We ran DFT-HSE06 on La_Zr-Y_Zr in zircon-type ZrSiO4 (lowest formation energy configuration for each q) (remark: the supercell may bias an open shell's anisotropy; not checked against measurements) and found that its E_f(strained) − E_f(unstrained) for q = -1 at EF = E_VBM, hydrostatic ΔV/V0 = -1.5% is 546 meV, its E_f(strained) − E_f(unstrained) for q = -1 at EF = E_VBM, hydrostatic ΔV/V0 = +1.5% is -541 meV, its formation enthalpy change of the defect in charge state -1 with -2% equibiaxial strain in the (001) plane, Fermi energy at the valence-band edge is 901 meV, its formation energy at -1% strain under [100] uniaxial stress relative to the unstrained crystal, charge state -1, energetically most favourable orientation, Fermi level at the valence band maximum is 192 meV and its formation energy at +1% strain under [100] uniaxial stress relative to the unstrained crystal, charge state -1, energetically most favourable orientation, Fermi level at the valence band maximum is -208 meV. We ran DFT-HSE06 on the N_Se defect in cubic ZnSe (lowest formation energy configuration for each q) (remark: not checked against measurements) and found that its E_f(strained) − E_f(unstrained) for q = -1 at EF = E_VBM, hydrostatic ΔV/V0 = -1.5% is -179 meV, its E_f(strained) − E_f(unstrained) for q = -1 at EF = E_VBM, hydrostatic ΔV/V0 = +1.5% is 170 meV, its formation enthalpy change of the defect in charge state -1 with -2% equibiaxial strain in the (001) plane, Fermi energy at the valence-band edge is -263 meV, its formation enthalpy change of the defect in charge state -1 with +2% equibiaxial strain in the (001) plane, Fermi energy at the valence-band edge is 94 meV, its formation energy change ΔE_form at the VBM for defect charge -1 (uniaxial stress ∥ [110], -1% strain) is -95 meV and its formation energy change ΔE_form at the VBM for defect charge -1 (uniaxial stress ∥ [110], +1% strain) is 23 meV. When C_O-La_Zr in ordered Hf0.5Zr0.5O2 in Pc (atomically ordered alloy, global-minimum geometry for each charge state q) is calculated with DFT-HSE06 (remark: not checked against measurements), the E_f(strained) − E_f(unstrained) for q = +1 at EF = E_VBM, hydrostatic ΔV/V0 = -1.5% is 338 meV, the E_f(strained) − E_f(unstrained) for q = +1 at EF = E_VBM, hydrostatic ΔV/V0 = +1.5% is -344 meV, the formation enthalpy change of the defect in charge state +1 with -2% equibiaxial strain in the (001) plane, Fermi energy at the valence-band edge is 796 meV, the formation enthalpy change of the defect in charge state +1 with +2% equibiaxial strain in the (001) plane, Fermi energy at the valence-band edge is -806 meV, the formation energy change ΔE_form at the VBM for defect charge +1 (uniaxial stress ∥ [100], -1% strain) is 255 meV and the formation energy change ΔE_form at the VBM for defect charge +1 (uniaxial stress ∥ [100], +1% strain) is -256 meV. When Hf_Si-Si_N in β-Si3N4 in P6_3/m (lowest formation energy configuration for each q) is calculated with DFT-HSE06 (remark: the supercell may bias an open shell's anisotropy; not checked against measurements), the E_f(strained) − E_f(unstrained) for q = -2 at EF = E_VBM, hydrostatic ΔV/V0 = -1.5% is 343 meV, the E_f(strained) − E_f(unstrained) for q = -2 at EF = E_VBM, hydrostatic ΔV/V0 = +1.5% is -349 meV, the formation enthalpy change of the defect in charge state -2 with -2% equibiaxial strain in the (001) plane, Fermi energy at the valence-band edge is 713 meV, the formation enthalpy change of the defect in charge state -2 with +2% equibiaxial strain in the (001) plane, Fermi energy at the valence-band edge is -810 meV, the formation energy at -1% strain under [100] uniaxial stress relative to the unstrained crystal, charge state -2, energetically most favourable orientation, Fermi level at the valence band maximum is -40 meV and the formation energy at +1% strain under [100] uniaxial stress relative to the unstrained crystal, charge state -2, energetically most favourable orientation, Fermi level at the valence band maximum is -201 meV. When Si_B-Si_B in BN in F-43m (lowest formation energy configuration for each q) is calculated with DFT-HSE06 (remark: the pair may not be bound; not checked against measurements), the E_f(strained) − E_f(unstrained) for q = +2 at EF = E_VBM, hydrostatic ΔV/V0 = -1.5% is 535 meV, the E_f(strained) − E_f(unstrained) for q = +2 at EF = E_VBM, hydrostatic ΔV/V0 = +1.5% is -519 meV, the strain-induced change in formation energy of the defect in charge state +2 with the Fermi level at the valence band maximum, most favourable orientation, (001) biaxial strain of -2% is 1317 meV, the strain-induced change in formation energy of the defect in charge state +2 with the Fermi level at the valence band maximum, most favourable orientation, (001) biaxial strain of +2% is -716 meV, the formation energy at -1% strain under [110] uniaxial stress relative to the unstrained crystal, charge state +2, energetically most favourable orientation, Fermi level at the valence band maximum is 381 meV and the formation energy at +1% strain under [110] uniaxial stress relative to the unstrained crystal, charge state +2, energetically most favourable orientation, Fermi level at the valence band maximum is -180 meV. We ran DFT-HSE06 on Ca_La-Ca_La in rhombohedral perovskite LaAlO3 (lowest formation energy configuration for each q) (remark: rough, as the host's stress is far from linear; not checked against measurements) and found that its change in defect formation energy at -1.5% volumetric strain under hydrostatic deformation, charge state 0 is -8 meV, its change in defect formation energy at +1.5% volumetric strain under hydrostatic deformation, charge state 0 is -5 meV, its formation enthalpy change of the defect in charge state 0 with +2% equibiaxial strain in the (001) plane is 36 meV, its strain-induced shift in formation energy for the lowest-energy defect orientation, uniaxial stress along [100], -1% strain, q = 0 is -62 meV and its strain-induced shift in formation energy for the lowest-energy defect orientation, uniaxial stress along [100], +1% strain, q = 0 is -14 meV. We ran DFT-HSE06 on O_N-Zr_Al in wurtzite AlN (lowest formation energy configuration for each q) (remark: the spin is unsure; not checked against measurements) and found that its change in defect formation energy at -1.5% volumetric strain under hydrostatic deformation, charge state 0 is 178 meV, its change in defect formation energy at +1.5% volumetric strain under hydrostatic deformation, charge state 0 is -174 meV, its formation enthalpy change of the defect in charge state 0 with -2% equibiaxial strain in the (001) plane is 525 meV, its formation enthalpy change of the defect in charge state 0 with +2% equibiaxial strain in the (001) plane is -510 meV, its strain-induced shift in formation energy for the lowest-energy defect orientation, uniaxial stress along [100], -1% strain, q = 0 is 50 meV and its strain-induced shift in formation energy for the lowest-energy defect orientation, uniaxial stress along [100], +1% strain, q = 0 is -112 meV. When Fe_Ga-Mg_Ga in beta-Ga2O3 (lowest formation energy configuration for each q) is calculated with DFT-HSE06 (remark: the supercell may bias an open shell's anisotropy; not checked against measurements), the E_f(strained) − E_f(unstrained) for q = +1 at EF = E_VBM, hydrostatic ΔV/V0 = -1.5% is -19 meV, the E_f(strained) − E_f(unstrained) for q = +1 at EF = E_VBM, hydrostatic ΔV/V0 = +1.5% is 12 meV, the formation enthalpy change of the defect in charge state +1 with -2% equibiaxial strain in the (001) plane, Fermi energy at the valence-band edge is -62 meV, the formation enthalpy change of the defect in charge state +1 with +2% equibiaxial strain in the (001) plane, Fermi energy at the valence-band edge is 104 meV, the formation energy change ΔE_form at the VBM for defect charge +1 (uniaxial stress ∥ [100], -1% strain) is -14 meV and the formation energy change ΔE_form at the VBM for defect charge +1 (uniaxial stress ∥ [100], +1% strain) is 14 meV. When Be on Ga's site next to interstitial F in wurtzite GaN in P63mc (in its lowest form at each charge) is calculated with DFT-HSE06 (remark: not checked against measurements), the change in defect formation energy at -1.5% volumetric strain under hydrostatic deformation, charge state 0 is 57 meV, the change in defect formation energy at +1.5% volumetric strain under hydrostatic deformation, charge state 0 is -59 meV, the formation enthalpy change of the defect in charge state 0 with -2% equibiaxial strain in the (001) plane is 237 meV, the formation enthalpy change of the defect in charge state 0 with +2% equibiaxial strain in the (001) plane is -235 meV, the strain-induced shift in formation energy for the lowest-energy defect orientation, uniaxial stress along [100], -1% strain, q = 0 is -46 meV and the strain-induced shift in formation energy for the lowest-energy defect orientation, uniaxial stress along [100], +1% strain, q = 0 is -86 meV. We ran DFT-HSE06 on Al_Si-Li_i in quartz (SiO2) in P3_221 (lowest formation energy configuration for each q) (remark: the supercell may bias an open shell's anisotropy; not checked against measurements) and found that its E_f(strained) − E_f(unstrained) for q = +1 at EF = E_VBM, hydrostatic ΔV/V0 = -1.5% is 40 meV, its E_f(strained) − E_f(unstrained) for q = +1 at EF = E_VBM, hydrostatic ΔV/V0 = +1.5% is -34 meV, its formation enthalpy change of the defect in charge state +1 with -2% equibiaxial strain in the (001) plane, Fermi energy at the valence-band edge is 128 meV, its formation enthalpy change of the defect in charge state +1 with +2% equibiaxial strain in the (001) plane, Fermi energy at the valence-band edge is -112 meV, its formation energy at -1% strain under [100] uniaxial stress relative to the unstrained crystal, charge state +1, energetically most favourable orientation, Fermi level at the valence band maximum is 12 meV and its formation energy at +1% strain under [100] uniaxial stress relative to the unstrained crystal, charge state +1, energetically most favourable orientation, Fermi level at the valence band maximum is -32 meV. We ran DFT-HSE06 on C_O-F_O in α-Al2O3 in R-3c (lowest formation energy configuration for each q) (remark: the pair may not be bound; the supercell may bias an open shell's anisotropy; not checked against measurements) and found that its E_f(strained) − E_f(unstrained) for q = +2 at EF = E_VBM, hydrostatic ΔV/V0 = -1.5% is 195 meV, its E_f(strained) − E_f(unstrained) for q = +2 at EF = E_VBM, hydrostatic ΔV/V0 = +1.5% is -196 meV, its formation enthalpy change of the defect in charge state +2 with -2% equibiaxial strain in the (001) plane, Fermi energy at the valence-band edge is 579 meV, its formation enthalpy change of the defect in charge state +2 with +2% equibiaxial strain in the (001) plane, Fermi energy at the valence-band edge is -182 meV, its formation energy at -1% strain under [100] uniaxial stress relative to the unstrained crystal, charge state +2, energetically most favourable orientation, Fermi level at the valence band maximum is 83 meV and its formation energy at +1% strain under [100] uniaxial stress relative to the unstrained crystal, charge state +2, energetically most favourable orientation, Fermi level at the valence band maximum is -38 meV. We ran DFT-HSE06 on Al_Ge-S_Ge in diamond-cubic Ge (lowest formation energy configuration for each q) and found that its E_f(strained) − E_f(unstrained) for q = +1 at EF = E_VBM, hydrostatic ΔV/V0 = -1.5% is 12 meV, its E_f(strained) − E_f(unstrained) for q = +1 at EF = E_VBM, hydrostatic ΔV/V0 = +1.5% is -13 meV, its strain-induced change in formation energy of the defect in charge state +1 with the Fermi level at the valence band maximum, most favourable orientation, (001) biaxial strain of -2% is 106 meV, its strain-induced change in formation energy of the defect in charge state +1 with the Fermi level at the valence band maximum, most favourable orientation, (001) biaxial strain of +2% is 141 meV, its formation energy at -1% strain under [110] uniaxial stress relative to the unstrained crystal, charge state +1, energetically most favourable orientation, Fermi level at the valence band maximum is 66 meV and its formation energy at +1% strain under [110] uniaxial stress relative to the unstrained crystal, charge state +1, energetically most favourable orientation, Fermi level at the valence band maximum is 30 meV. We ran DFT-HSE06 on the Pd_In defect in zinc-blende InP in F-43m (lowest formation energy configuration for each q) (remark: the spin is unsure) and found that its E_f(strained) − E_f(unstrained) for q = -1 at EF = E_VBM, hydrostatic ΔV/V0 = -1.5% is -84 meV, its E_f(strained) − E_f(unstrained) for q = -1 at EF = E_VBM, hydrostatic ΔV/V0 = +1.5% is 79 meV, its strain-induced change in formation energy of the defect in charge state -1 with the Fermi level at the valence band maximum, most favourable orientation, (001) biaxial strain of -2% is -285 meV, its strain-induced change in formation energy of the defect in charge state -1 with the Fermi level at the valence band maximum, most favourable orientation, (001) biaxial strain of +2% is -104 meV, its formation energy at -1% strain under [110] uniaxial stress relative to the unstrained crystal, charge state -1, energetically most favourable orientation, Fermi level at the valence band maximum is -94 meV and its formation energy at +1% strain under [110] uniaxial stress relative to the unstrained crystal, charge state -1, energetically most favourable orientation, Fermi level at the valence band maximum is -60 meV. We ran DFT-HSE06 on Al_C-Ge_C in diamond (C) (lowest formation energy configuration for each q) (remark: the pair may not be bound) and found that its change in defect formation energy at -1.5% volumetric strain under hydrostatic deformation, charge state 0 is 851 meV, its change in defect formation energy at +1.5% volumetric strain under hydrostatic deformation, charge state 0 is -836 meV, its strain-induced change in formation energy of the defect in charge state 0, most favourable orientation, (001) biaxial strain of -2% is 1981 meV, its strain-induced change in formation energy of the defect in charge state 0, most favourable orientation, (001) biaxial strain of +2% is -1979 meV, its strain-induced shift in formation energy for the lowest-energy defect orientation, uniaxial stress along [110], -1% strain, q = 0 is 370 meV and its strain-induced shift in formation energy for the lowest-energy defect orientation, uniaxial stress along [110], +1% strain, q = 0 is -603 meV. We ran DFT-HSE06 on F_C-Ti_Si in 4H-SiC (lowest formation energy configuration for each q) (remark: not checked against measurements) and found that its change in defect formation energy at -1.5% volumetric strain under hydrostatic deformation, charge state 0 is 208 meV, its change in defect formation energy at +1.5% volumetric strain under hydrostatic deformation, charge state 0 is -210 meV, its formation enthalpy change of the defect in charge state 0 with -2% equibiaxial strain in the (001) plane is -41 meV, its formation enthalpy change of the defect in charge state 0 with +2% equibiaxial strain in the (001) plane is -94 meV, its strain-induced shift in formation energy for the lowest-energy defect orientation, uniaxial stress along [100], -1% strain, q = 0 is -5 meV and its strain-induced shift in formation energy for the lowest-energy defect orientation, uniaxial stress along [100], +1% strain, q = 0 is -25 meV. When Cl on O's site next to Ge on Zr's site in monoclinic ZrO2 in P21/c (in its lowest form at each charge) is calculated with DFT-HSE06 (remark: not checked against measurements), the E_f(strained) − E_f(unstrained) for q = +1 at EF = E_VBM, hydrostatic ΔV/V0 = -1.5% is 114 meV, the E_f(strained) − E_f(unstrained) for q = +1 at EF = E_VBM, hydrostatic ΔV/V0 = +1.5% is -148 meV, the formation enthalpy change of the defect in charge state +1 with +2% equibiaxial strain in the (001) plane, Fermi energy at the valence-band edge is 7 meV, the formation energy change ΔE_form at the VBM for defect charge +1 (uniaxial stress ∥ [100], -1% strain) is -11 meV and the formation energy change ΔE_form at the VBM for defect charge +1 (uniaxial stress ∥ [100], +1% strain) is 9 meV. When F_O-Zr_Y in cubic Y2O3 in Ia-3 (lowest formation energy configuration for each q) is calculated with DFT-HSE06 (remark: the supercell may bias an open shell's anisotropy; not checked against measurements), the E_f(strained) − E_f(unstrained) for q = -1 at EF = E_VBM, hydrostatic ΔV/V0 = -1.5% is 50 meV, the E_f(strained) − E_f(unstrained) for q = -1 at EF = E_VBM, hydrostatic ΔV/V0 = +1.5% is -54 meV, the strain-induced change in formation energy of the defect in charge state -1 with the Fermi level at the valence band maximum, most favourable orientation, (001) biaxial strain of -2% is 25 meV, the strain-induced change in formation energy of the defect in charge state -1 with the Fermi level at the valence band maximum, most favourable orientation, (001) biaxial strain of +2% is -162 meV, the formation energy at -1% strain under [110] uniaxial stress relative to the unstrained crystal, charge state -1, energetically most favourable orientation, Fermi level at the valence band maximum is -28 meV and the formation energy at +1% strain under [110] uniaxial stress relative to the unstrained crystal, charge state -1, energetically most favourable orientation, Fermi level at the valence band maximum is -56 meV. When In on Hf's site next to N on O's site in monoclinic HfO2 in P21/c (in its lowest form at each charge) is calculated with DFT-HSE06 (remark: the supercell may bias an open shell's anisotropy; not checked against measurements), the E_f(strained) − E_f(unstrained) for q = +3 at EF = E_VBM, hydrostatic ΔV/V0 = -1.5% is 180 meV, the E_f(strained) − E_f(unstrained) for q = +3 at EF = E_VBM, hydrostatic ΔV/V0 = +1.5% is -196 meV, the formation enthalpy change of the defect in charge state +3 with -2% equibiaxial strain in the (001) plane, Fermi energy at the valence-band edge is -66 meV, the formation enthalpy change of the defect in charge state +3 with +2% equibiaxial strain in the (001) plane, Fermi energy at the valence-band edge is -191 meV, the formation energy change ΔE_form at the VBM for defect charge +3 (uniaxial stress ∥ [100], -1% strain) is 35 meV and the formation energy change ΔE_form at the VBM for defect charge +3 (uniaxial stress ∥ [100], +1% strain) is -40 meV. When the Be_Ta defect in rock-salt TaC in Fm-3m is calculated with DFT-PBEsol (remark: not checked against measurements), the hydrostatic strain-induced shift in formation energy at ΔV/V = -1.5% is -108 meV, the hydrostatic strain-induced shift in formation energy at ΔV/V = +1.5% is 91 meV, the formation energy relative to the unstrained crystal at -2% biaxial strain in the (001) plane is -346 meV, the formation energy relative to the unstrained crystal at +2% biaxial strain in the (001) plane is 127 meV, the strain-induced shift in formation energy, uniaxial stress along [100], ε = -1% is -62 meV and the strain-induced shift in formation energy, uniaxial stress along [100], ε = +1% is 34 meV. We ran DFT-PBEsol on the P_Au defect in fcc Au (remark: this method missed its lab check) and found that its hydrostatic strain-induced shift in formation energy at ΔV/V = -1.5% is -2 meV, its hydrostatic strain-induced shift in formation energy at ΔV/V = +1.5% is -6 meV, its ΔEf at +2% biaxial strain in the (111) plane, lowest-energy defect orientation is -50 meV, its strain-induced shift in formation energy for the lowest-energy defect orientation, uniaxial stress along [100], -1% strain is -4 meV and its strain-induced shift in formation energy for the lowest-energy defect orientation, uniaxial stress along [100], +1% strain is -7 meV. When Sn_Zn-Va_Zn in wurtzite ZnO in P6_3mc (lowest formation energy configuration for each q) is calculated with DFT-HSE06 (remark: it may have changed its form; not checked against measurements), the change in defect formation energy at -1.5% volumetric strain under hydrostatic deformation, charge state 0 is 54 meV. When Mo_In-F_i in bixbyite In2O3 (lowest formation energy configuration for each q) is calculated with DFT-HSE06 (remark: the supercell may bias an open shell's anisotropy; not checked against measurements), the change in defect formation energy at -1.5% volumetric strain under hydrostatic deformation, charge state 0 is 23 meV, the strain-induced change in formation energy of the defect in charge state 0, most favourable orientation, (001) biaxial strain of -2% is 37 meV, the strain-induced shift in formation energy for the lowest-energy defect orientation, uniaxial stress along [110], -1% strain, q = 0 is -16 meV and the strain-induced shift in formation energy for the lowest-energy defect orientation, uniaxial stress along [110], +1% strain, q = 0 is -24 meV. When the Pb_Zn defect in zinc-blende ZnS (lowest formation energy configuration for each q) is calculated with DFT-HSE06 (remark: not checked against measurements), the E_f(strained) − E_f(unstrained) for q = +1 at EF = E_VBM, hydrostatic ΔV/V0 = -1.5% is 158 meV, the E_f(strained) − E_f(unstrained) for q = +1 at EF = E_VBM, hydrostatic ΔV/V0 = +1.5% is -152 meV, the formation enthalpy change of the defect in charge state +1 with -2% equibiaxial strain in the (001) plane, Fermi energy at the valence-band edge is 223 meV, the formation enthalpy change of the defect in charge state +1 with +2% equibiaxial strain in the (001) plane, Fermi energy at the valence-band edge is -79 meV, the formation energy change ΔE_form at the VBM for defect charge +1 (uniaxial stress ∥ [110], -1% strain) is 84 meV and the formation energy change ΔE_form at the VBM for defect charge +1 (uniaxial stress ∥ [110], +1% strain) is -20 meV. When F_O-Ga_Mg in rock-salt MgO (lowest formation energy configuration for each q) is calculated with DFT-HSE06 (remark: not checked against measurements), the change in defect formation energy at -1.5% volumetric strain under hydrostatic deformation, charge state 0 is 195 meV, the change in defect formation energy at +1.5% volumetric strain under hydrostatic deformation, charge state 0 is -192 meV, the strain-induced change in formation energy of the defect in charge state 0, most favourable orientation, (001) biaxial strain of -2% is 329 meV, the strain-induced change in formation energy of the defect in charge state 0, most favourable orientation, (001) biaxial strain of +2% is -359 meV, the strain-induced shift in formation energy for the lowest-energy defect orientation, uniaxial stress along [110], -1% strain, q = 0 is 81 meV and the strain-induced shift in formation energy for the lowest-energy defect orientation, uniaxial stress along [110], +1% strain, q = 0 is -87 meV.